Q: What does HSE06 on r²SCAN geometries give for an O atom (bonded to 2 In and 2 Zn; 3.26 Å from the defect) at interstitial H (charge +1; as a hydroxyl; nearest metals Zn at 2.5 Å, In at 2.6 Å, Zn at 2.6 Å, In at 2.8 Å and In at 3.0 Å) in amorphous InGaZnO4 of low density (4.75 g/cm³) (remark: such values missed their lab check; a learned potential made the glass)?
A: The NQCC C_Q for ¹⁷O is -1.45 MHz.